First-principles data

Q: What does r2SCAN meta-GGA give for Ta₃C₂As (space group P6₃/mmc)?
A: The Ta–C nearest-neighbor distance is 2.21 Å and the Ta–As nearest-neighbor distance is 2.65 Å.

Q: What does r2SCAN meta-GGA give for the Ni-Au compound Ni₇Au₂ (space group P-31m)?
A: The closest Ni–Ni contact distance is 2.39 Å and the Ni–Au nearest-neighbor distance is 2.62 Å.

Q: What does r2SCAN meta-GGA give for HfNbCAs (space group P-3m1)?
A: The Nb–C nearest-neighbor distance is 2.25 Å, the Hf–C nearest-neighbor distance is 2.31 Å and the Nb–As nearest-neighbor distance is 2.66 Å.

Q: What does r2SCAN meta-GGA give for magnesium zirconium tantalum nitride (Mg₄ZrTa₃N₈) (space group R-3m)?
A: The Ta–N nearest-neighbor distance is 2.16 Å, the Mg–N nearest-neighbor distance is 2.19 Å and the Zr–N nearest-neighbor distance is 2.21 Å.

Task: estimate the r2SCAN meta-GGA result for calcium platinum gold germanide (CaPtAuGe₂) (space group P4/nmm).
Answer: Pt–Ge nearest-neighbor distance 2.43 Å, Au–Ge nearest-neighbor distance 2.63 Å and Ca–Ge nearest-neighbor distance 3.29 Å

Q: What does r2SCAN meta-GGA give for yttrium indium nitride (Y₃InN₂) (space group P6₃/mmc)?
A: The Y–N nearest-neighbor distance is 2.39 Å and the Y–In nearest-neighbor distance is 3.32 Å.

Q: What does r2SCAN meta-GGA give for NaSbP2S6 (space group P21)?
A: The P–S nearest-neighbor distance is 1.96 Å, the Sb–S nearest-neighbor distance is 2.53 Å and the Na–S nearest-neighbor distance is 2.96 Å.

Q: What does r2SCAN meta-GGA give for LaErS3 (space group P21/m)?
A: The Er–S nearest-neighbor distance is 2.62 Å and the La–S nearest-neighbor distance is 2.87 Å.